DFT results

DFT (r2SCAN) run on RuPdGe (P4/nmm) finished: heat of formation = -0.1 eV per atom
SevenNet-l3i5 (machine-learned potential) run on Ag3Au3Sn2 (R3m) finished: heat of formation = 0.0 eV per atom